DFT results

- BaCoGe$_2$Rh (#119): SevenNet-l3i5 (machine-learned potential) enthalpy of formation -0.57 eV per atom
- B$_8$CaMgNb$_2$ (#71): PET-OMat-S (machine-learned potential) enthalpy of formation -0.48 eV per atom
- TaMo5 (P-3m1): EAM (force field) V/N 15.9 Å^3/atom
- KLiF2 (R-3m): DFT-HSE06 calculated smallest direct gap 7.331 eV
- CdCu$_2$O$_4$Si (#12), with the lattice vectors of Cu$_2$ZnSiO$_4$: DFT-r2SCAN average distance from each atom to its closest neighbor 1.814 Å, average nearest-neighbor distance at the 6-coordinate Cd site 2.159 Å
- Ge$_3$Ni$_4$Sn$_5$ (#215), uniaxial strain ε = +0.8% along [001]: DFT-PBEsol (remark: without LO-TO splitting) highest optical phonon frequency at Γ 218 cm^-1
- K$_3$Rb$_3$S$_2$Se$_3$Te (#146), uniaxial strain ε = +0.75% along [1$\bar{1}$00]: PET-OMat-S (machine-learned potential) strain energy E$_s$ 0.120 meV/atom, uniaxial stress (tension positive) 0.139 GPa
- Fe$_2$NiSn (#216): DFT-HSE06 magnetic moment 1.50 μB/atom
- cubic LaFeO3 (Pm-3m): rVV10+U lowest ω$_{opt}$(Γ) (< 0 if imaginary) -69.90 cm^-1
- MnRh (#166): DFT-PBEsol (remark: not the ground state; doubtful) lowest ω$_{opt}$(Γ) (< 0 if imaginary) 104.0 cm^-1
- Rh3Pt3Au2Zn4 (I4/mmm), -0.8% uniaxial strain along [001]: DFT-PBEsol V/N 14.2 Å^3/atom
- ZrTiIr6 (P4/mmm): DFT-PBEsol (remark: without LO-TO splitting) highest optical phonon frequency at Γ 245 cm^-1
- Mg$_3$Y$_2$Zr (#123): DFT-r2SCAN (remark: doubtful) bulk resistivity at room temperature 90.7 μΩ-cm
- In$_3$Ir$_2$Sc$_3$ (#189): DFT-HSE06 DOS within ~0.2 eV of E$_F$ 0.669 states/eV per atom
- NbRhAu (I4mm): DFT-PBEsol V/N 16.1 Å^3/atom
- Al$_2$GaP$_3$ (#44), (001) in-plane biaxial strain of +2%: DFT-PBEsol lattice constant a 3.939 Å, unit cell dimension b 11.82 Å, c lattice constant 5.348 Å, density ρ 2.890 g/cm^3, average distance from each atom to its closest neighbor 2.379 Å, shortest Al nearest-neighbour distance 2.380 Å